Simulation summary

Q: What does DFT (r2SCAN) give for Pd8PtTe2 (C2/m)?
A: The mean imaginary part of the interband dielectric function from 800 to 2500 nm is 58.

Task: estimate the DFT (r2SCAN) result for Ba10Ge7O3 (P-6m2).
Answer: mean imaginary part of the interband dielectric function from 800 to 2500 nm 12

Q: What does DFT (r2SCAN) give for Sc<sub>4</sub>Al<sub>3</sub>Ge (Pmm2, no. 25)?
A: The mean imaginary part of the interband dielectric function from 800 to 2500 nm is 26.

Task: estimate the DFT (r2SCAN) result for ScAgSn (P6<sub>3</sub>mc, no. 186).
Answer: mean imaginary part of the interband dielectric function from 800 to 2500 nm 17

Q: What does DFT (r2SCAN) give for Ba<sub>2</sub>AgAl<sub>4</sub>Ge<sub>3</sub> (P-4m2, no. 115)?
A: The mean imaginary part of the interband dielectric function from 800 to 2500 nm is 32.

Q: What does DFT (r2SCAN) give for WRu<sub>4</sub>Ga<sub>3</sub> (R-3m, no. 166)?
A: The mean imaginary part of the interband dielectric function from 800 to 2500 nm is 15.

Task: estimate the DFT (r2SCAN) result for CaCu<sub>2</sub>Au<sub>4</sub> (I4/mmm, no. 139).
Answer: mean imaginary part of the interband dielectric function from 800 to 2500 nm 33

Q: What does DFT (r2SCAN) give for SrNiGeSi<sub>2</sub> (I4mm, no. 107)?
A: The mean imaginary part of the interband dielectric function from 800 to 2500 nm is 33.